We ran G0W0@ωB97X-D3(BJ)//ωB97X-D3(BJ) on gaseous AlMe2 (name: dimethylaluminium) (remark: not checked against measurements) and found that its E_B of occupied level 1 (numbered from the HOMO, degenerate levels grouped) is 7.3 eV, its E_B of occupied level 2 (numbered from the HOMO, degenerate levels grouped) is 10.0 eV, its E_B of occupied level 3 (numbered from the HOMO, degenerate levels grouped) is 10.4 eV, its E_B of occupied level 4 (numbered from the HOMO, degenerate levels grouped) is 12.4 eV, its E_B of occupied level 5 (numbered from the HOMO, degenerate levels grouped) is 13.1 eV and its E_B of occupied level 6 (numbered from the HOMO, degenerate levels grouped) is 13.8 eV.
When the reaction Al(Me2amd)* + F* + H(Me2amd)(g) → Al(Me2amd)2* + HF(g) (Me2amd = N,N'-dimethylacetamidinate) at a top Al atom (originally bonded to 6 F) on α-AlF3(01-12) at its sixfold site (1.92 nm² cell) is calculated with r2SCAN+rVV10 (remark: not checked against measurements; a state may be metastable), the energy change on ligand uptake is 1.69 eV.
We ran r2SCAN+rVV10 on the ligand transfer F* + ZrCl4 → Cl* + ZrFCl3, which hands Cl to a top La atom (originally bonded to 9 F) on LaF3(0001) (1.33 nm² cell) and found that its length of the Cl–La bond formed in the reaction, in the product geometry is 2.92 Å.
We ran DD-r2SCAN on the S(O)–Ti(Hf) center in m-HfO2 (ground-state configuration in each charge state) (remark: the supercell may bias an open shell's anisotropy; not checked against measurements) and found that its change in formation energy per unit tensile biaxial strain in the (001) plane for charge state -2 with the Fermi level at the valence band maximum is -338 meV/% and its formation energy change per unit tensile strain under [100] uniaxial stress, q = -2, E_F at the valence band maximum is -104 meV/%.
We ran r2SCAN ΔSCF on the metal atom (of those within 4 Å) whose 1s level changes most at interstitial H (charge +1) in a-Ga-Zn-O (cation ratio Ga:Zn = 5:1) (remark: not checked against measurements; a learned potential made the glass; some sites include a lasting rearrangement of the glass) and found that its 1-sigma scatter of the Ga 2p core-electron binding energy shift (ΔCEBE) across 22 sites where the atom concerned is gallium is 0.27 eV and its 1-sigma scatter of the Zn 2p core-electron binding energy shift (ΔCEBE) across 11 sites where the atom concerned is zinc is 0.52 eV.
When I(S) in 3R-MoS2 (#160) (substitutional site 3a, coordination number 3 with Mo ligands, mean bond length at the site 2.40 Å) is calculated with r2SCAN+rVV10 with HSE06 band edges (remark: a charge may not be stable; this method missed its lab check), the (0/-1) charge transition level above the VBM is 1.33 eV and the (0/-1) charge transition level below the CBM is 0.09 eV.
When one Ne atom in amorphous phase of LaAlO3 (at one cell's bottleneck, in a ring of 1 Al, 3 La and 4 O atoms, centred 1.68 Å from the nearest atom of the undisturbed glass, closest contact Ne to O 2.40 Å) is calculated with rev-vdW-DF2 on r2SCAN+rVV10 geometries (remark: not checked against measurements; a learned potential made the glass; bonds of the glass change; a structure isn't fully relaxed; a lower site may be missing), the diffusion energy barrier ΔE_diff (top of the easiest pathway through the glass, with the lowest-energy site as zero) is 1.22 eV.
We ran harmonic transition-state theory on optB88-vdW//rev-vdW-DF2 on the elementary step HCHO(ad) → HCO(ad) + H(ad) on acac-modified Rh(111) (ligand density 1.9 nm⁻²) (1.57 nm² cell, acac: acetylacetonate) (remark: the same calculation in rev-vdW-DF2 missed its lab check on clean surfaces' barriers) and found that its base-10 logarithm of the forward reaction rate constant in s⁻¹ at 200 °C is 12.1, its base-10 logarithm of the forward reaction rate constant in s⁻¹ at 300 °C is 12.3, its base-10 logarithm of the forward reaction rate constant in s⁻¹ at 400 °C is 12.4 and its base-10 logarithm of the per-site reverse rate constant in s⁻¹ at 300 °C and unit coverages is 8.5.
We ran ωB97X-D3(BJ) on the transition state of the gas-phase reaction Al(CH3CH(CH3)O)(CH3)2 + SiCl(OSiH3)3 → Al(CH3CH(CH3)O)(CH3)Cl + Si(CH3)(OSiH3)3 (singlet path; second reactant: a molecular model of a chloride; surface modeled: silica) (remark: another of the model's groups binds in the highest saddle, which may lie too low) and found that its length of the forming Si–C bond is 1.89 Å and its Mayer bond index for the forming Si-C bond is 1.10.
When the P(N)–P(N) center in GaN (charge 0, Cs symmetry, local vibrational mode: the 3rd highest of 4, in a phonon gap) is calculated with RPBE at r2SCAN's lattice (remark: its lab check passed, but had no case like this), the harmonic vibrational frequency is 474 1/cm.
We ran rev-vdW-DF2//r2SCAN+rVV10 on the reaction Te (adatom) + Si (top layer) → Te (top layer) + Si (adatom) (incorporation of an adatom) on clean Si(001)-(2×1) surface, ε_xx = ε_yy = +3.0% (in-plane supercell area 2.51 nm²) (remark: not checked against measurements; includes a rearrangement of the surface) and found that its energy of incorporation, negative when favorable is 0.37 eV.
When the reaction Mo((CH3)3CN)2(N(CH3)2)2* → Mo((CH3)3CN)2(CH3NCH2)(N(CH3)2)* + H* on Mo(110) precovered with 14.3 Zn per nm² (1.75 nm² cell) is calculated with r2SCAN+rVV10//rev-vdW-DF2 (remark: the same calculation in rev-vdW-DF2 missed its lab check on clean surfaces' barriers; it binds differently on the clean surface), the change in transition-state energy from the clean surface, with both energies relative to the gas is 4.77 eV.
When a single Ti adatom on W(110) under 3% of biaxial tension is calculated with RPBE (remark: the same calculation in r2SCAN+rVV10 missed its lab check on metal adatoms), the E_ads (vs. isolated atom, negative = bound) is -5.067 eV.
We ran r2SCAN+rVV10 on the band of the O-H stretch of weakly hydrogen-bonded OH bonded to Si (the lower in wavenumber of 2 such; 2 modes per cell) at the reacting site before the step O-H* + Mo(NMe2)4 → O-Mo(NMe2)3* + HNMe2 on α-cristobalite SiO2(101) with 4.9 single silanols per nm² (1.6 nm² cell) (remark: such values missed their lab check in r2SCAN+rVV10; rough for a hydrogen-bonded group) and found that its anharmonic wavenumber estimated from a Morse potential is 3499 1/cm.
When the reaction P-O + HBr → P-Br + H-O of one molecule with one P-O bond in PSG with a 1:8 P:Si atomic ratio (modeled as Si32P4O74) (one bond selected for low E_TS, r = 1.6 Å, CN(attacked P) = 4 O, CN(leaving O) = 2 P, θ(P–O–P) = 133°) is calculated with PBE0-D3(BJ) on r2SCAN+rVV10 geometries (remark: the same calculation in r2SCAN+rVV10 missed its lab check on reaction energies; the glass is a bond-switching model), the energy of the product minus that of the free molecule plus the empty glass is 0.89 eV.
When the band of the Si-N stretch of NH2 bonded to Si (mixed with the motion of the slab's own bonds; 6 modes per cell) on amorphous Si3N4 with 4.3 NH2 and 4.3 NH per nm² (1.2 nm² cell) is calculated with r2SCAN+rVV10 (remark: one small patch, and a learned potential made the glass), the average bond length for the stretching mode is 1.730 Å, the Cartesian interatomic force constant along the bond is 20.0 eV/Å² and the assigned motion's contribution to the vibrational band is 65 %.